Simulation summary

| Formula | Symmetry | Case | Functional | ΔE_sub [eV] |
|---|---|---|---|---|
| tetragonal PbSe2 | #140 | Pb-site Mn, 1 in 8 | PBEsol | 0.95 |